Relaxed structures from a DFT study of the ligand transfer F* + AlCl(CH3)2 → CH3* + AlFCl(CH3), which hands CH3 to a top Al atom (originally bonded to 2 O and 2 F) on fluorinated α-Al2O3(0001), with 10.2 F per nm²

They can include metastable forms and reference structures, such as a clean host or a free molecule. Learned potentials proposed many of the starting structures, and made any amorphous part.

A slab (Al57C2ClF28H6O70), relaxed in r2SCAN+rVV10 with the first 42 atoms held:
164
Lattice="12.5758 0 0 -6.2879 10.891 0 0 0 27.5" pbc="T T F"
F 8.126 1.446 6.001
F 3.639 3.002 6.001
F -0.848 4.56 6
F 7.23 6.113 6.001
F 2.74 7.672 6
F -1.755 9.225 6
F 6.331 10.783 6
Al 0.031 0.167 7.603
Al 8.114 1.724 7.604
Al 3.624 3.28 7.603
Al -0.867 4.836 7.604
Al 7.217 6.391 7.604
Al 2.726 7.947 7.604
Al -1.766 9.503 7.603
F 8.436 0.029 8.319
F 3.944 1.584 8.319
F -0.547 3.14 8.318
F 7.538 4.697 8.318
F 3.046 6.253 8.318
F -1.445 7.808 8.318
F 6.639 9.364 8.318
O 11.106 0.622 8.385
O 1.325 1.072 8.357
O 6.614 2.178 8.385
O 9.409 2.628 8.357
O 2.123 3.734 8.385
O 4.918 4.184 8.357
O -2.368 5.29 8.385
O 0.427 5.74 8.357
O 5.716 6.846 8.385
O -4.065 7.295 8.357
O 1.225 8.402 8.385
O 4.02 8.852 8.357
O -3.267 9.957 8.384
O -0.472 10.407 8.357
Al 5.508 1.033 9.221
Al 1.017 2.589 9.221
Al 9.102 4.145 9.221
Al 4.61 5.701 9.221
Al 0.118 7.257 9.221
Al -4.372 8.813 9.221
Al 3.712 10.369 9.221
Al 2.662 0.47 9.542
Al 10.747 2.026 9.542
Al 6.256 3.581 9.543
Al 1.764 5.137 9.543
Al -2.727 6.693 9.542
Al 5.358 8.25 9.542
Al 0.866 9.806 9.541
O 4.288 0.111 10.467
O 6.812 0.527 10.485
O 9.611 0.9 10.465
O -0.201 1.667 10.468
O 2.321 2.082 10.488
O 5.118 2.457 10.467
O 7.881 3.224 10.466
O 10.407 3.638 10.488
O 0.627 4.012 10.47
O 3.39 4.779 10.468
O 5.915 5.194 10.489
O 8.713 5.568 10.469
O -1.101 6.332 10.47
O 1.423 6.749 10.488
O 4.221 7.124 10.468
O 6.984 7.889 10.47
O -3.067 8.304 10.488
O -0.271 8.678 10.466
O 2.494 9.444 10.466
O 5.018 9.859 10.488
O -4.763 10.235 10.468
Al 0.013 0.011 11.296
Al 8.099 1.567 11.295
Al 3.608 3.121 11.295
Al -0.884 4.674 11.298
Al 7.201 6.233 11.297
Al 2.71 7.791 11.292
Al -1.781 9.347 11.292
Al 5.378 1.032 11.822
Al 0.882 2.586 11.824
Al 8.967 4.141 11.821
Al 4.479 5.699 11.82
Al -0.014 7.252 11.818
Al -4.505 8.81 11.821
Al 3.582 10.369 11.821
O 8.351 0.138 12.632
O 11.165 0.515 12.619
O 3.865 1.699 12.648
O 6.665 2.07 12.625
O 9.186 2.49 12.643
O 2.17 3.626 12.632
O 4.695 4.046 12.65
O -2.323 5.182 12.635
O 2.965 6.364 12.648
O 5.764 6.739 12.631
O 1.27 8.294 12.627
O -3.22 9.849 12.628
O -0.696 10.263 12.643
O 1.108 0.931 12.655
O -0.631 3.247 12.66
O 7.457 4.806 12.658
O 0.203 5.597 12.653
O 8.289 7.152 12.654
O -1.523 7.917 12.653
O 3.796 8.713 12.655
O 6.562 9.474 12.657
Al 2.738 0.573 13.581
Al 10.797 2.111 13.595
Al 6.318 3.672 13.586
Al 1.831 5.237 13.575
Al -2.659 6.795 13.578
Al 5.424 8.354 13.583
Al 0.931 9.915 13.567
Al 12.461 0.015 13.888
Al 7.977 1.552 13.89
Al 3.484 3.118 13.891
Al -1.016 4.667 13.892
Al 7.069 6.227 13.891
Al 2.573 7.789 13.883
Al -1.913 9.347 13.886
O 6.858 0.418 14.724
F 9.561 0.999 14.724
O 2.375 1.98 14.739
O 10.453 3.533 14.744
O 5.963 5.089 14.741
O 1.473 6.645 14.734
O -3.019 8.199 14.733
O 5.068 9.775 14.739
O -0.418 1.524 14.771
F 5.048 2.581 14.792
O 7.662 3.069 14.764
F 0.551 4.126 14.813
O 3.169 4.635 14.763
F 8.632 5.676 14.823
O -1.32 6.186 14.771
F 4.148 7.231 14.786
O 6.762 7.744 14.767
F -0.353 8.791 14.805
O 2.255 9.306 14.758
F -4.84 10.347 14.816
O -2.215 10.86 14.757
Al 0.874 2.432 15.514
Al 8.949 3.978 15.513
Al 4.46 5.548 15.508
Al -0.027 7.105 15.504
Al -4.519 8.655 15.51
Al 5.369 0.854 15.577
Al 3.573 10.089 15.596
F 3.815 8.858 16.932
F 9.549 0.206 17.028
F 0.879 2.701 17.123
F 8.917 4.186 17.132
F 4.438 5.786 17.123
F -0.007 7.41 17.111
F -4.508 8.892 17.124
C 5.378 1.116 17.474
H 4.443 1.556 17.832
H 6.191 1.775 17.79
H 5.503 0.168 18.006
Al 3.641 9.9 18.394
H 1.298 9.065 18.833
Cl 5.562 10.434 18.999
C 2.089 9.508 19.444
H 1.689 10.411 19.913
H 2.316 8.802 20.245

A slab (Al57C2ClF28H6O70), relaxed in r2SCAN+rVV10 with the first 42 atoms held:
164
Lattice="12.5758 0 0 -6.2879 10.891 0 0 0 27.5" pbc="T T F"
F 8.126 1.446 6.001
F 3.639 3.002 6.001
F -0.848 4.56 6
F 7.23 6.113 6.001
F 2.74 7.672 6
F -1.755 9.225 6
F 6.331 10.783 6
Al 0.031 0.167 7.603
Al 8.114 1.724 7.604
Al 3.624 3.28 7.603
Al -0.867 4.836 7.604
Al 7.217 6.391 7.604
Al 2.726 7.947 7.604
Al -1.766 9.503 7.603
F 8.436 0.029 8.319
F 3.944 1.584 8.319
F -0.547 3.14 8.318
F 7.538 4.697 8.318
F 3.046 6.253 8.318
F -1.445 7.808 8.318
F 6.639 9.364 8.318
O 11.106 0.622 8.385
O 1.325 1.072 8.357
O 6.614 2.178 8.385
O 9.409 2.628 8.357
O 2.123 3.734 8.385
O 4.918 4.184 8.357
O -2.368 5.29 8.385
O 0.427 5.74 8.357
O 5.716 6.846 8.385
O -4.065 7.295 8.357
O 1.225 8.402 8.385
O 4.02 8.852 8.357
O -3.267 9.957 8.384
O -0.472 10.407 8.357
Al 5.508 1.033 9.221
Al 1.017 2.589 9.221
Al 9.102 4.145 9.221
Al 4.61 5.701 9.221
Al 0.118 7.257 9.221
Al -4.372 8.813 9.221
Al 3.712 10.369 9.221
Al 2.665 0.472 9.542
Al 10.744 2.024 9.545
Al 6.255 3.58 9.545
Al 1.765 5.136 9.539
Al -2.729 6.692 9.543
Al 5.36 8.25 9.54
Al 0.866 9.808 9.543
O 4.289 0.107 10.466
O 6.815 0.522 10.49
O 9.606 0.899 10.473
O -0.203 1.666 10.469
O 2.322 2.084 10.485
O 5.119 2.453 10.466
O 7.881 3.222 10.471
O 10.405 3.636 10.489
O 0.627 4.013 10.469
O 3.387 4.784 10.457
O 5.918 5.199 10.48
O 8.714 5.567 10.472
O -1.101 6.33 10.471
O 1.42 6.749 10.489
O 4.221 7.127 10.464
O 6.986 7.89 10.468
O -3.066 8.305 10.489
O -0.271 8.677 10.468
O 2.492 9.445 10.47
O 5.018 9.862 10.488
O -4.76 10.235 10.466
Al 0.018 0.012 11.293
Al 8.092 1.569 11.315
Al 3.612 3.127 11.297
Al -0.885 4.671 11.292
Al 7.2 6.23 11.295
Al 2.71 7.789 11.286
Al -1.78 9.348 11.291
Al 5.373 1.031 11.834
Al 0.892 2.58 11.821
Al 8.956 4.136 11.831
Al 4.483 5.702 11.809
Al -0.014 7.252 11.813
Al -4.504 8.812 11.817
Al 3.578 10.37 11.82
O 11.152 0.515 12.631
O 3.858 1.691 12.64
O 6.67 2.057 12.631
O 2.172 3.622 12.628
O 4.689 4.065 12.612
O -2.322 5.18 12.64
O 2.97 6.366 12.641
O 5.766 6.745 12.624
O 8.291 7.154 12.649
O 1.274 8.287 12.631
O 3.801 8.712 12.649
O 6.562 9.478 12.647
O -3.22 9.849 12.634
O -0.696 10.255 12.65
O 8.357 0.133 12.668
O 1.106 0.93 12.653
O 9.186 2.483 12.657
O -0.625 3.249 12.652
O 7.447 4.801 12.663
O 0.204 5.601 12.663
O -1.529 7.906 12.656
Al 2.755 0.577 13.609
Al 10.801 2.122 13.576
Al 6.282 3.664 13.62
Al 1.85 5.22 13.558
Al -2.674 6.789 13.576
Al 5.434 8.352 13.573
Al 0.934 9.904 13.578
Al 12.468 0.014 13.882
Al 7.921 1.546 13.928
Al 3.511 3.111 13.897
Al -1.012 4.659 13.884
Al 7.068 6.227 13.884
Al 2.603 7.782 13.871
Al -1.925 9.349 13.878
O 2.375 1.983 14.739
F 5.074 2.695 14.668
O 10.46 3.53 14.74
O 1.504 6.63 14.736
O -3.01 8.192 14.749
F -0.328 8.737 14.748
O 5.071 9.76 14.733
O 6.853 0.374 14.781
F 9.528 1.006 14.819
O -0.424 1.523 14.765
O 7.671 3.08 14.772
F 0.551 4.127 14.808
O 3.167 4.638 14.75
O 5.97 5.117 14.751
F 8.647 5.684 14.806
O -1.322 6.169 14.793
F 4.152 7.235 14.801
O 6.774 7.751 14.751
O 2.274 9.274 14.773
F -4.83 10.357 14.79
O -2.204 10.836 14.795
Al -0.006 7.094 15.401
Al 0.874 2.431 15.506
Al 8.957 3.985 15.51
Al 4.458 5.532 15.513
Al -4.522 8.666 15.505
Al 3.565 10.206 15.496
Al 5.407 0.563 15.848
F -0.712 9.94 16.906
F 0.86 2.716 17.114
F 8.958 4.238 17.122
F 4.377 5.812 17.12
F 0.101 7.49 17.061
F -4.627 8.996 17.097
F 3.505 10.44 17.113
H 4.268 2.378 17.234
H 6.002 2.657 17.189
C 5.241 1.875 17.264
H 5.33 1.438 18.261
Al -0.417 8.825 18.254
H 1.91 9.722 18.763
Cl -2.251 8.071 18.894
C 1.064 9.348 19.344
H 1.422 8.511 19.949
H 0.768 10.137 20.039
